DFT results

PBEsol on HSE06 geometries gives Mg on Ga's site next to a vacancy of P in zinc-blende GaP (F-43m) (charge -3, spin 1/2, about Cs symmetry, nucleus: P with 4 Ga at 2.36 to 2.38 Å, 6.27 Å from the atom with the most spin, mean of 2 alike) (remark: the isotropic part lacks core polarization; in a test radical the isotropic part was over 25% off the all-electron value) an isotropic hfcc a(³¹P) of 39.6 MHz and a ³¹P anisotropic hyperfine coupling constant b (A∥ = a + 2b) of 7.51 MHz.